polar orthorhombic Pca2₁ HfO2 with an O vacancy at the 180° domain wall on (100), no sign change of the tetragonal X_2⁻ mode, polar layers in register, net charge +2, defect at fractional position (0.25, 0.25, 0.25) of the nonpolar parent, O site with CN = 4, wall area 51 Å² per defect by r2SCAN on r2SCAN+rVV10 geometries (remark: not checked against measurements; uncorrected for its images' field, which can attract the wall) => abs(ΔE) between the two domains 0.019 eV